DFT results

Crystal  Case  Theory  Result
gaseous Hf(C14H18)2  from the solid, SG C2221, 8 formula units in the primitive cell  rev-vdW-DF2  total dipole moment 0.00 D; mean Hf-C bond length 2.496 angstrom
gaseous Hg2I4, the dimer of HgI2  from the crystal structure (P42/nmc, Z = 8, primitive cell)  rev-vdW-DF2  total dipole moment 0.00 D; harmonic wavenumber of the lowest-frequency vibrational mode 7 1/cm